Relaxed structures from a DFT study of SiHCl3 adsorbed on amorphous Al2O3 with 7.2 F per nm²

They can include metastable forms and reference structures, such as a clean host or a free molecule. Learned potentials proposed many of the starting structures, and made any amorphous part.

A slab (Al36Cl3F8H7O53Si), relaxed in r2SCAN+rVV10 with the first 52 atoms held:
108
Lattice="10.3634 0 0 -0.0736 10.699 0 0 0 32" pbc="T T F"
H 0.559 4.656 5
H 9.607 0.713 5.199
H 5.632 10.403 5.731
O 0.467 5.129 5.829
O 9.748 10.666 5.761
H 9.216 6.821 6.071
O 5.081 10.394 6.52
H 5.85 3.325 6.611
H 1.074 0.032 6.696
O 8.667 6.339 6.703
O 9.895 2.857 6.856
O 7.309 9.059 6.923
O 7.394 1.112 7.008
O 5.21 2.731 7.013
O 2.407 3.369 7.13
Al 9.449 4.684 7.081
Al 1.776 5.05 7.104
O 2.843 6.349 7.106
Al 8.641 10.293 7.097
O 1.708 0.529 7.281
Al 1.059 2.227 7.485
Al 5.694 1.061 7.626
O 7.882 4.029 7.639
O 9.609 8.793 7.656
Al 8.473 2.212 7.85
Al 5.698 9.097 7.78
Al 8.071 7.673 7.858
O 3.776 9.044 8.201
Al 3.864 3.176 8.336
O 0.419 4.942 8.326
O 9.387 0.712 8.424
Al 3.141 7.388 8.432
O 4.031 1.361 8.509
O 6.329 7.542 8.528
Al 2.936 10.63 8.5
O 5.972 10.427 8.972
Al 6.879 4.149 9.114
O 0.801 2.328 9.245
O 5.134 4.168 9.174
Al 10.305 8.272 9.16
O 1.593 7.613 9.329
O 9.011 7.104 9.36
O 7.605 2.534 9.503
O 2.728 4.054 9.619
Al 0.226 0.58 9.739
O 4.096 6.629 9.674
Al 0.954 4.024 9.782
O 1.936 10.629 9.955
O 7.274 5.504 10.122
Al 5.875 6.843 10.183
O 9.971 9.604 10.252
Al 4.009 4.947 10.604
Al 8.878 5.944 10.705
Al 5.893 10.091 10.682
O 10.069 4.609 10.888
Al 8.134 1.838 11.041
Al 1.985 7.236 11.041
O 9.813 1.268 11.226
O 6.344 8.377 11.211
O 7.017 0.557 11.469
O 2.48 5.627 11.53
O 5.213 5.717 11.644
O 0.302 7.431 11.655
Al 2.602 10.425 11.687
O 4.461 10.545 11.661
Al 10.074 9.137 11.903
O 2.765 8.525 11.98
O 8.054 3.241 12.104
O 2.304 1.424 12.329
O 5.221 2.488 12.292
O 8.612 5.898 12.53
O 0.9 10.18 12.587
Al 0.456 1.202 12.748
Al 9.561 4.271 12.707
Al 5.748 0.689 12.938
F 0.441 3.008 12.913
O 8.838 8.506 12.944
Al 3.621 2.329 13.049
Al 7.053 8.487 12.96
Al 6.637 3.16 13.184
Al 2.263 5.223 13.27
Al 5.13 5.947 13.381
Al 9.967 6.96 13.355
O 0.552 5.433 13.476
O 3.232 3.883 13.578
Al 2.753 8.14 13.722
O 6.601 9.995 13.688
O 6.488 7.049 13.806
O 3.467 6.525 13.858
O 9.526 1.183 14.035
O 6.178 4.641 13.986
F 4.277 1.036 14.059
O 6.826 1.68 14.069
F 1.052 7.875 14.157
Al 7.675 5.636 14.26
O 8.723 4.086 14.389
F 3.394 9.328 14.645
Al 7.929 0.405 14.655
F 8.986 6.725 14.862
Al 9.416 2.63 15.144
F 8.305 9.88 15.704
F 0.514 2.959 15.842
F 8.294 1.774 16.125
Cl 7.015 5.549 16.759
Cl 5.528 8.508 16.807
H 8.382 8.056 17.279
Si 7.076 7.484 17.586
Cl 6.828 7.205 19.573

A slab (Al36Cl3F8H7O53Si), relaxed in r2SCAN+rVV10 with the first 52 atoms held:
108
Lattice="10.3634 0 0 -0.0736 10.699 0 0 0 32" pbc="T T F"
H 0.559 4.656 5
H 9.607 0.713 5.199
H 5.632 10.403 5.731
O 0.467 5.129 5.829
O 9.748 10.666 5.761
H 9.216 6.821 6.071
O 5.081 10.394 6.52
H 5.85 3.325 6.611
H 1.074 0.032 6.696
O 8.667 6.339 6.703
O 9.895 2.857 6.856
O 7.309 9.059 6.923
O 7.394 1.112 7.008
O 5.21 2.731 7.013
O 2.407 3.369 7.13
Al 9.449 4.684 7.081
Al 1.776 5.05 7.104
O 2.843 6.349 7.106
Al 8.641 10.293 7.097
O 1.708 0.529 7.281
Al 1.059 2.227 7.485
Al 5.694 1.061 7.626
O 7.882 4.029 7.639
O 9.609 8.793 7.656
Al 8.473 2.212 7.85
Al 5.698 9.097 7.78
Al 8.071 7.673 7.858
O 3.776 9.044 8.201
Al 3.864 3.176 8.336
O 0.419 4.942 8.326
O 9.387 0.712 8.424
Al 3.141 7.388 8.432
O 4.031 1.361 8.509
O 6.329 7.542 8.528
Al 2.936 10.63 8.5
O 5.972 10.427 8.972
Al 6.879 4.149 9.114
O 0.801 2.328 9.245
O 5.134 4.168 9.174
Al 10.305 8.272 9.16
O 1.593 7.613 9.329
O 9.011 7.104 9.36
O 7.605 2.534 9.503
O 2.728 4.054 9.619
Al 0.226 0.58 9.739
O 4.096 6.629 9.674
Al 0.954 4.024 9.782
O 1.936 10.629 9.955
O 7.274 5.504 10.122
Al 5.875 6.843 10.183
O 9.971 9.604 10.252
Al 4.009 4.947 10.604
Al 8.878 5.947 10.706
Al 5.894 10.09 10.684
O 10.067 4.61 10.886
Al 8.134 1.836 11.039
Al 1.98 7.238 11.041
O 9.812 1.266 11.226
O 6.342 8.374 11.215
O 7.019 0.556 11.471
O 2.475 5.628 11.521
O 5.214 5.709 11.647
O 0.297 7.43 11.654
Al 2.602 10.423 11.686
O 4.463 10.547 11.665
Al 10.07 9.136 11.904
O 2.761 8.527 11.975
O 8.055 3.239 12.101
O 2.306 1.422 12.329
O 5.234 2.482 12.297
O 8.609 5.898 12.53
O 0.897 10.179 12.587
Al 0.456 1.2 12.748
Al 9.562 4.272 12.701
Al 5.751 0.687 12.943
F 0.442 3.007 12.905
O 8.837 8.505 12.948
Al 3.626 2.328 13.038
Al 7.05 8.48 12.968
Al 6.648 3.157 13.189
Al 2.262 5.226 13.26
Al 5.123 5.939 13.384
Al 9.966 6.96 13.36
O 3.247 3.891 13.55
O 0.552 5.431 13.473
Al 2.753 8.144 13.719
O 6.605 9.995 13.684
O 3.46 6.528 13.845
O 6.482 7.039 13.81
O 9.526 1.182 14.039
O 6.174 4.633 14.005
F 4.279 1.049 14.068
O 6.829 1.68 14.087
F 1.053 7.876 14.155
Al 7.678 5.635 14.261
O 8.725 4.082 14.377
F 3.415 9.329 14.629
Al 7.934 0.394 14.651
F 8.987 6.717 14.863
Al 9.439 2.638 15.139
F 8.28 9.91 15.74
F 0.559 2.975 15.788
F 8.321 1.838 16.157
H 5.984 2.97 16.252
Cl 3.93 4.939 16.819
Cl 7.186 5.573 16.809
Si 5.738 4.097 17.148
Cl 5.94 3.573 19.083

A slab (Al36Cl3F8H7O53Si), relaxed in r2SCAN+rVV10 with the first 52 atoms held:
108
Lattice="10.3634 0 0 -0.0736 10.699 0 0 0 32" pbc="T T F"
H 0.559 4.656 5
H 9.607 0.713 5.199
H 5.632 10.403 5.731
O 0.467 5.129 5.829
O 9.748 10.666 5.761
H 9.216 6.821 6.071
O 5.081 10.394 6.52
H 5.85 3.325 6.611
H 1.074 0.032 6.696
O 8.667 6.339 6.703
O 9.895 2.857 6.856
O 7.309 9.059 6.923
O 7.394 1.112 7.008
O 5.21 2.731 7.013
O 2.407 3.369 7.13
Al 9.449 4.684 7.081
Al 1.776 5.05 7.104
O 2.843 6.349 7.106
Al 8.641 10.293 7.097
O 1.708 0.529 7.281
Al 1.059 2.227 7.485
Al 5.694 1.061 7.626
O 7.882 4.029 7.639
O 9.609 8.793 7.656
Al 8.473 2.212 7.85
Al 5.698 9.097 7.78
Al 8.071 7.673 7.858
O 3.776 9.044 8.201
Al 3.864 3.176 8.336
O 0.419 4.942 8.326
O 9.387 0.712 8.424
Al 3.141 7.388 8.432
O 4.031 1.361 8.509
O 6.329 7.542 8.528
Al 2.936 10.63 8.5
O 5.972 10.427 8.972
Al 6.879 4.149 9.114
O 0.801 2.328 9.245
O 5.134 4.168 9.174
Al 10.305 8.272 9.16
O 1.593 7.613 9.329
O 9.011 7.104 9.36
O 7.605 2.534 9.503
O 2.728 4.054 9.619
Al 0.226 0.58 9.739
O 4.096 6.629 9.674
Al 0.954 4.024 9.782
O 1.936 10.629 9.955
O 7.274 5.504 10.122
Al 5.875 6.843 10.183
O 9.971 9.604 10.252
Al 4.009 4.947 10.604
Al 8.879 5.945 10.703
Al 5.893 10.091 10.684
O 10.068 4.608 10.887
Al 8.132 1.838 11.043
Al 1.982 7.237 11.04
O 9.812 1.268 11.227
O 6.341 8.375 11.215
O 7.017 0.556 11.472
O 2.478 5.627 11.525
O 5.214 5.712 11.645
O 0.299 7.43 11.655
Al 2.602 10.425 11.687
O 4.461 10.549 11.663
Al 10.07 9.137 11.903
O 2.763 8.526 11.974
O 8.053 3.241 12.106
O 2.304 1.423 12.331
O 5.228 2.49 12.3
O 8.611 5.897 12.526
O 0.898 10.177 12.586
Al 0.454 1.199 12.75
Al 9.564 4.268 12.702
Al 5.75 0.69 12.943
F 0.442 3.006 12.913
O 8.836 8.504 12.946
Al 3.623 2.329 13.045
Al 7.051 8.488 12.968
Al 6.643 3.159 13.198
Al 2.262 5.226 13.265
Al 5.127 5.943 13.381
Al 9.968 6.962 13.359
O 0.551 5.432 13.473
O 3.232 3.885 13.57
Al 2.751 8.144 13.717
O 6.594 9.994 13.69
O 3.464 6.529 13.849
O 6.485 7.045 13.808
O 9.527 1.179 14.041
O 6.181 4.645 14
F 4.278 1.045 14.065
O 6.829 1.678 14.079
Al 7.682 5.638 14.23
F 1.053 7.874 14.157
O 8.725 4.085 14.382
F 3.387 9.349 14.621
Al 7.927 0.399 14.67
F 8.983 6.713 14.857
Al 9.42 2.631 15.142
F 8.272 9.882 15.728
F 0.519 2.975 15.835
F 8.303 1.791 16.136
Cl 4.078 4.631 16.782
Cl 7.295 5.475 16.903
Cl 4.964 7.83 16.858
Si 5.382 5.979 17.53
H 5.418 5.926 18.993

A slab (Al36Cl3F8H7O53Si), relaxed in r2SCAN+rVV10 with the first 52 atoms held:
108
Lattice="10.3634 0 0 -0.0736 10.699 0 0 0 32" pbc="T T F"
H 0.559 4.656 5
H 9.607 0.713 5.199
H 5.632 10.403 5.731
O 0.467 5.129 5.829
O 9.748 10.666 5.761
H 9.216 6.821 6.071
O 5.081 10.394 6.52
H 5.85 3.325 6.611
H 1.074 0.032 6.696
O 8.667 6.339 6.703
O 9.895 2.857 6.856
O 7.309 9.059 6.923
O 7.394 1.112 7.008
O 5.21 2.731 7.013
O 2.407 3.369 7.13
Al 9.449 4.684 7.081
Al 1.776 5.05 7.104
O 2.843 6.349 7.106
Al 8.641 10.293 7.097
O 1.708 0.529 7.281
Al 1.059 2.227 7.485
Al 5.694 1.061 7.626
O 7.882 4.029 7.639
O 9.609 8.793 7.656
Al 8.473 2.212 7.85
Al 5.698 9.097 7.78
Al 8.071 7.673 7.858
O 3.776 9.044 8.201
Al 3.864 3.176 8.336
O 0.419 4.942 8.326
O 9.387 0.712 8.424
Al 3.141 7.388 8.432
O 4.031 1.361 8.509
O 6.329 7.542 8.528
Al 2.936 10.63 8.5
O 5.972 10.427 8.972
Al 6.879 4.149 9.114
O 0.801 2.328 9.245
O 5.134 4.168 9.174
Al 10.305 8.272 9.16
O 1.593 7.613 9.329
O 9.011 7.104 9.36
O 7.605 2.534 9.503
O 2.728 4.054 9.619
Al 0.226 0.58 9.739
O 4.096 6.629 9.674
Al 0.954 4.024 9.782
O 1.936 10.629 9.955
O 7.274 5.504 10.122
Al 5.875 6.843 10.183
O 9.971 9.604 10.252
Al 4.009 4.947 10.604
Al 8.894 5.905 10.713
Al 5.908 10.123 10.676
O 10.081 4.564 10.925
Al 2.011 7.229 11.031
Al 8.146 1.886 11.07
O 6.34 8.407 11.177
O 9.825 1.268 11.271
O 7.032 0.588 11.479
O 2.483 5.617 11.54
O 5.209 5.743 11.627
O 0.33 7.431 11.649
Al 2.645 10.428 11.658
O 4.487 10.59 11.656
O 2.82 8.522 11.939
Al 10.112 9.135 11.892
O 8.078 3.242 12.194
O 2.336 1.461 12.264
O 5.269 2.536 12.374
O 8.606 5.929 12.519
O 0.973 10.167 12.543
Al 0.545 1.186 12.731
Al 5.769 0.752 12.928
Al 9.507 4.256 12.89
Al 7.059 8.512 12.88
O 8.835 8.561 12.897
Al 3.636 2.347 13.059
F 0.27 2.869 13.198
Al 6.689 3.233 13.32
Al 2.238 5.223 13.282
Al 9.96 6.946 13.32
Al 5.098 6.003 13.354
O 0.523 5.396 13.505
O 3.13 3.844 13.624
Al 2.768 8.15 13.687
O 6.604 9.995 13.672
O 3.441 6.527 13.845
O 6.415 7.151 13.765
O 6.104 4.726 13.991
F 4.295 1.044 14.057
O 6.897 1.694 14.104
F 1.073 7.852 14.075
O 9.63 0.649 14.221
Al 7.556 5.828 14.347
O 8.574 4.269 14.506
Al 7.827 0.33 14.625
F 3.394 9.367 14.579
H 1.625 0.817 14.696
F 8.987 6.898 14.798
Si 0.376 0.561 15.462
F 7.343 5.676 16.136
F 7.958 10.476 16.161
Al 8.468 4.282 16.303
Cl 0.445 9.512 16.429
Cl 0.258 2.084 16.77
F 9.806 4.876 17.058
Cl 7.295 2.786 17.18
